Calculated properties

## ThPd₄Al₈ in I4/mmm, on the lattice of ThCu4Al8
PET-OMat-S (machine-learned potential) results
elastic constant C44: 62.47 GPa
Poisson's ratio (Voigt–Reuss–Hill average): 0.287
polycrystalline longitudinal elastic wave velocity v_l: 6.081 km s⁻¹
polycrystalline transverse sound velocity: 3.322 km s⁻¹
θ_D from the mean sound velocity: 440.5 K

## TiSiC₂ in P3m1
SevenNet-l3i5 (machine-learned potential) results
elastic constant C44: 46.05 GPa
Poisson's ratio (Voigt–Reuss–Hill average): 0.364
polycrystalline longitudinal elastic wave velocity v_l: 8.492 km s⁻¹
polycrystalline transverse sound velocity: 3.923 km s⁻¹
θ_D from the mean sound velocity: 575.8 K

## AlTaW2Mo4 in R-3m
PET-OMat-S (machine-learned potential) results
elastic constant C44: 75.41 GPa

## PdNi₂ in P6₃/mmc
MEAM (force field) results
elastic constant C44: 34.96 GPa